Computed values

Ru(0001) (bare) versus the hydroxylated monoclinic ZrO2(-111) surface (4.5 bridging OH groups per nm²), initial uptake of bis(ethylcyclopentadienyl)ruthenium with no inhibitor, partial pressure of the precursor: 10 Pa by transition-state theory on optB88-vdW//r2SCAN+rVV10 (no better than guessing on published processes) (remark: r2SCAN+rVV10 missed its lab check on sticking probabilities; first steps on ideal surfaces, not a film's selectivity; this approach missed its lab check on selectivity; uptake on Ru(0001) may be too high; uptake on ZrO2 may be too high) => log10 of the uptake rate on Ru(0001) over that on ZrO2 (150 °C) 12.7, log10 of the uptake rate on Ru(0001) over that on ZrO2 (250 °C) 11.4, log10 of the uptake rate on Ru(0001) over that on ZrO2 (350 °C) 10.4